DFT results

[r2SCAN meta-GGA] FePtCu₂ intermetallic [I4̄m2, tetragonal]: density of electronic states g(E) within roughly 0.4 eV on either side of the Fermi level = 0.559 states/eV per atom, spin polarisation in the vicinity of the Fermi level = -55.84 %, largest on-site spin moment = 3.343 Bohr magnetons
[r2SCAN meta-GGA] Ru₇CoAl₈ intermetallic [Cmmm, orthorhombic], iron replacing ruthenium (site 1 of 4), 1 of 14 replaced (remark: doubtful): density of electronic states g(E) within roughly 0.4 eV on either side of the Fermi level = 0.597 states/eV per atom, spin polarisation in the vicinity of the Fermi level = 0.54 %, net magnetic moment of the simulation cell (spin only) = 2.75 Bohr magnetons, largest on-site spin moment = 2.970 Bohr magnetons
[r2SCAN meta-GGA] Fe5PtPd2Ni2 [P4mm], Co substituting for Fe (next to 4 Fe, 4 Ni and 4 Pd), 10% Co: density of electronic states g(E) within roughly 0.4 eV on either side of the Fermi level = 0.631 states/eV per atom, spin polarisation in the vicinity of the Fermi level = -54.96 %, net magnetic moment of the simulation cell (spin only) = 33.71 Bohr magnetons, largest on-site spin moment = 3.152 Bohr magnetons
[DFT (PBEsol)] HfFe₅B₂ (hafnium iron boride) [Immm, orthorhombic], manganese replacing iron (9-fold site), 1 of 15 replaced: density of electronic states g(E) within roughly 0.4 eV on either side of the Fermi level = 0.707 states/eV per atom, spin polarisation in the vicinity of the Fermi level = -13.88 %, net magnetic moment of the simulation cell (spin only) = 26.27 Bohr magnetons, largest on-site spin moment = 1.868 Bohr magnetons
[r2SCAN+SOC] TiAl3-type Pd3In [I4/mmm], Tl substituting for In, 1 in 8: density of electronic states g(E) within roughly 0.4 eV on either side of the Fermi level = 0.482 states/eV per atom
[MS-B86bl] Ca₈PdAu₅ intermetallic [I4̄, tetragonal]: density of electronic states g(E) within roughly 0.4 eV on either side of the Fermi level = 0.504 states/eV per atom
[HSE06 hybrid DFT] Ti₂InN (titanium indium nitride) [R3m, rhombohedral], neutral boron interstitial, 28-atom simulation cell: density of electronic states g(E) within roughly 0.4 eV on either side of the Fermi level = 0.374 states/eV per atom
[DFT (PBEsol)] Zr₄ZnInC₂ (zirconium zinc indium carbide) [Amm2, orthorhombic]: density of electronic states g(E) within roughly 0.4 eV on either side of the Fermi level = 0.576 states/eV per atom
[TASK] V₄InAlC₂ (vanadium indium aluminum carbide) [P6̄m2, hexagonal]: density of electronic states g(E) within roughly 0.4 eV on either side of the Fermi level = 0.591 states/eV per atom
[HISS] RhZn2Al6 [P31m], neutral Zn-on-Al antisite (13-fold site), 27-atom cell: density of electronic states g(E) within roughly 0.4 eV on either side of the Fermi level = 0.283 states/eV per atom
[HSE06 hybrid DFT] rhombohedral barium bismuthate: density of electronic states g(E) within roughly 0.4 eV on either side of the Fermi level = 0.004 states/eV per atom
[r2SCAN meta-GGA] WRuIr₂O₈ (tungsten ruthenium iridium oxide) [Cmm2, orthorhombic], neutral vacant oxygen site (site 2 of 4), 24-atom simulation cell: density of electronic states g(E) within roughly 0.4 eV on either side of the Fermi level = 0.419 states/eV per atom
[r2SCAN+rVV10] Cr2Ir9Ni [P4/mmm] (remark: doubtful): density of electronic states g(E) within roughly 0.4 eV on either side of the Fermi level = 0.808 states/eV per atom, spin polarisation in the vicinity of the Fermi level = 18.38 %, largest on-site spin moment = 2.284 Bohr magnetons
[HSE06 hybrid DFT] Mg2PtPd [Cmmm], neutral Pt vacancy, 32-atom cell: density of electronic states g(E) within roughly 0.4 eV on either side of the Fermi level = 0.221 states/eV per atom
[HSE06 hybrid DFT] Zr3C2Sn [P63/mmc]: density of electronic states g(E) within roughly 0.4 eV on either side of the Fermi level = 0.222 states/eV per atom
[r2SCAN meta-GGA] rock-salt chromium nitride [Fm3̄m, cubic], sodium replacing chromium, 1 of 16 replaced (remark: not the ground state): density of electronic states g(E) within roughly 0.4 eV on either side of the Fermi level = 0.475 states/eV per atom, spin polarisation in the vicinity of the Fermi level = 86.63 %, largest on-site spin moment = 2.839 Bohr magnetons